DFT results

Ba2SrCa in P4mm | r²SCAN (remark: doubtful) | room-temperature resistivity 76.6 micro-ohm cm
nickel copper silicide (Ni3CuSi2) in #191 | MACE-MPA-0 (machine-learned potential) | incompressibility 149 GPa
intermetallic Pd7Cd in #225 | GFN1-xTB (tight binding) | atomic volume 15.9 A^3/atom
Zn2GeSiP4 in I-4 | PET-OMAD-S+D3(BJ) (machine-learned potential) | E_form -0.23 eV per atom
LaYOs2Ge2Si4 in Amm2 | SevenNet-l3i5 (machine-learned potential) | lowest zone-centre optic mode frequency (negative when imaginary) 48.24 cm^-1
intermetallic WPd3 in #139, pressure: 5 GPa | EAM (force field) | atomic volume 15.3 A^3/atom
rubidium sodium tantalum oxide (Rb2NaTa3O9) in #164, cell parameters taken from K2NaTa3O9 | PBEsol (remark: without LO-TO splitting) | highest optical phonon frequency at Γ 913 cm^-1
calcium copper gold oxide (Ca2CuAuO4) in #123 | MACE-MPA-0 (machine-learned potential) | lowest zone-centre optic mode frequency (negative when imaginary) -29.95 cm^-1
La2CuSi in Pmm2, on the lattice of La2CuAl | rev-vdW-DF2 | density of states within about 0.2 eV of the Fermi energy 0.756 states/eV per atom | average Fermi velocity 2.449 10⁵ m/s
intermetallic WMo in #146 | HSE06 | computed band gap 0.00 eV
indium gallium aluminum nitride (In3GaAl2N6) in #156, -1.2% (0001) biaxial strain | PBEsol | ΔE vs. the undeformed cell 3.707 meV/atom | average in-plane stress (σ_xx + σ_yy)/2 (tensile > 0) -3.854 GPa
barium strontium calcium sulfide (BaSrCaS3) in #12 | MACE-MPA-0+D3(BJ) (machine-learned potential) | transverse wave speed c_T in a polycrystalline solid 2.931 km s⁻¹ | Debye temperature (elastic) 321.5 K
intermetallic MgBi2 in #98 | r²SCAN | atomic volume 33.6 A^3/atom
intermetallic NbV2Au9 in #164 | HSEsol | computed band gap 0.00 eV
AlGaB2N4 in #6 | PET-OMAD-S (machine-learned potential) | modulus of rigidity (Hill average) 171.3 GPa | aggregate Young's modulus Y (VRH) 420.5 GPa | VRH Poisson's ratio 0.228 | empirical Vickers hardness estimate 25.86 GPa | polycrystalline longitudinal elastic wave velocity v_l 10.48 km s⁻¹ | transverse wave speed c_T in a polycrystalline solid 6.228 km s⁻¹
intermetallic TiZr2Pt in #40 | PET-OMAD-S (machine-learned potential) | modulus of rigidity (Hill average) 55.58 GPa | aggregate Young's modulus Y (VRH) 146.6 GPa | VRH Poisson's ratio 0.319 | polycrystalline longitudinal elastic wave velocity v_l 4.632 km s⁻¹ | transverse wave speed c_T in a polycrystalline solid 2.390 km s⁻¹ | Debye temperature (elastic) 303.2 K
Pd2In3 in P-3m1, +1.2% uniaxial strain along [0001] | HSE06 | density of states within about 0.2 eV of the Fermi energy 0.239 states/eV per atom | uniaxial stress (tension positive) 1.737 GPa
BaGeSi in #187 | HSE06 | computed band gap 0.00 eV
hafnium tin platinum sulfide (Hf2SnPtS8) in #156 | rVV10 | computed minimum direct band gap 1.347 eV
PbBaSO6 in #149 | HSE06 | computed minimum direct band gap 3.198 eV
intermetallic Hf3Ga5 in #47 | PET-MAD-S 1.6 (machine-learned potential) | modulus of rigidity (Hill average) 52.05 GPa | aggregate Young's modulus Y (VRH) 132.1 GPa | VRH Poisson's ratio 0.269 | polycrystalline longitudinal elastic wave velocity v_l 3.962 km s⁻¹ | transverse wave speed c_T in a polycrystalline solid 2.228 km s⁻¹ | Debye temperature (elastic) 284.3 K
magnesium cadmium zinc selenide (Mg2Cd2ZnSe5) in #119 | PBEsol | Debye temperature (elastic) 214.1 K
Ti3ZrO2S2 in #156 | r2SCAN-L | density of states within about 0.2 eV of the Fermi energy 0.690 states/eV per atom
Cs2SeI4 in #139, -3% (001) biaxial strain | HSE06 | computed minimum direct band gap 2.355 eV
cubic CaTiO3 in Pm-3m | PET-MAD-S 1.6 (machine-learned potential) (remark: without LO-TO splitting) | highest optical phonon frequency at Γ 585 cm^-1
lutetium copper silicide (LuCuSi) in #186, +3% (0001) biaxial strain | LDA (VWN) | density of states within about 0.2 eV of the Fermi energy 0.165 states/eV per atom
magnesium bismuth fluoride (MgBi2F8) in #12 | HSE06 | computed minimum direct band gap 6.603 eV
vacancy-ordered double perovskite rubidium hexachlorostannate, ε_[001] = +2%, uniaxial | PBEsol | ΔE vs. the undeformed cell 0.478 meV/atom | uniaxial stress (tension positive) 0.273 GPa
titanium vanadium carbide (TiVC2) in #123 | HSE06 | computed band gap 0.00 eV
YFeB in P4/nmm | PBEsol+DMFT (remark: doubtful: the result may owe much to the strain of another method's geometry) | long-time d-shell moment in the paramagnet (maximum over sites) 0.763 μ_B | quasiparticle mass renormalisation 1.704
calcium cadmium bromide (CaCdBr2) in #166 | WC | average electron effective mass 0.53 mₑ
LiNbO3-type zinc metatitanate in #161, +1.6% [1-100] uniaxial strain, lateral dimensions fixed | PBEsol (remark: without LO-TO splitting) | highest optical phonon frequency at Γ 754 cm^-1